Calculated properties

At the r2SCAN meta-GGA level, the (Si_Hf–H_i) defect complex in monoclinic hafnium oxide (charge -1) (remark: such values missed their lab check) shows an O 1s binding energy shift from the defect-free crystal in the initial-state approximation, for one atom 2.0 Å from the defect centre (lower value of 2 site types at this distance) of 0.46 eV, an initial-state O 1s core-level shift (CLS, binding-energy scale) from pristine bulk for one atom in the shell 2.0 Å from the defect center, higher in value of the shell's 2 site classes of 0.52 eV, an O 1s XPS binding energy shift from the pristine host (initial-state approximation, one atom 2.1 Å away from the defect center) of 0.53 eV, an initial-state O 1s core-level shift (CLS, binding-energy scale) from the perfect lattice for one atom in the shell 2.5 Å from the defect center, ranked 3rd of the shell's 3 site classes by decreasing value of -0.93 eV, an O 1s binding-energy shift from the defect-free crystal in the initial-state approximation (average of 2 atoms 2.5 Å from the defect center, 2nd highest shift of 3 distinct groups at that distance) of -0.83 eV and an O 1s binding energy shift from the defect-free crystal in the initial-state approximation, for one atom 2.5 Å from the defect centre (highest value of 3 site types at this distance) of -0.78 eV. According to PBEsol on r²SCAN geometries, an extra Ge atom in amorphous SiO2 (charge 0, mean over cells) (remark: not checked against measurements; a learned potential made the glass; an electronic state is unsure) has an Em (10 Å, from lowest-energy site) of 1.84 eV. At the RPBE//rev-vdW-DF2 level, adsorbed CH2CHCHN(CH2)CH2 on Si-terminated NiSi2(111) (remark: the same calculation in rev-vdW-DF2 missed its lab check) shows a formation energy (gas-phase references: CH4, NH3, H2) of 6.97 eV. According to PBEsol ΔSCF on r²SCAN+rVV10 geometries, a C atom (in C2H5; bonded to 2 H and C, and to 3 W of the surface) of reacted GaEt3 (split into C4H10Ga (on W) and C2H5 (on W)) on bare W(110) slab (coverage 0.88 per nm²) (remark: its lab check passed, but had no case like this; other products may be lower) has a C 1s core-level binding energy relative to EF (calibrated against one experimental peak) of 285.11 eV.